{"compound": "Zr2InN", "space_group": "P63/mmc", "method": "r2SCAN", "enthalpy of formation [eV per atom]": -1.22}
{"compound": "smithsonite (ZnCO3)", "method": "r2SCAN", "enthalpy of formation [eV per atom]": -1.57, "lab value": "formation enthalpy = -194.2 kcal/mol (precipitated)"}